{"compound": "Bi2Ti2O7", "space_group": "C2/m", "system": "(110) surface, 11.2 Å film", "method": "DFT (PBEsol)", "specific surface energy [J m⁻²]": 0.52}
{"compound": "orthorhombic NiTi", "space_group": "Pnma", "system": "(010) facet, 8.1 Å film", "method": "hybrid DFT (HSE06)", "remark": "doubtful: it includes the strain energy of another functional's geometry", "specific surface energy [J m⁻²]": 2.42}